{"formula": "SmSCl", "sg": "Pmmn", "xc": "HSE06", "remark": "4f levels left out", "theoretical band gap E_g [eV]": 3.68}
{"formula": "CsClF2", "sg": "R-3m", "xc": "HSE06", "theoretical band gap E_g [eV]": 5.60}
{"formula": "CsAt", "sg": "Fm-3m", "xc": "HSE06", "theoretical band gap E_g [eV]": 4.12}
{"formula": "cesium zirconate (Cs2ZrO3)", "sg": "Cmcm", "xc": "HSE06", "theoretical band gap E_g [eV]": 5.41}
{"formula": "SrBa2", "sg": "P6_222", "xc": "r2SCAN", "theoretical band gap E_g [eV]": 0.00}
{"formula": "Sc5RbTe8", "sg": "C2/m", "xc": "HSE06", "theoretical band gap E_g [eV]": 0.99}
{"formula": "sodium lanthanum titanate (NaLaTi2O6)", "sg": "R3", "xc": "r2SCAN", "theoretical band gap E_g [eV]": 2.71}
{"formula": "La2ThBe3Si3", "sg": "P63/mmc", "xc": "r2SCAN+rVV10", "theoretical band gap E_g [eV]": 0.00}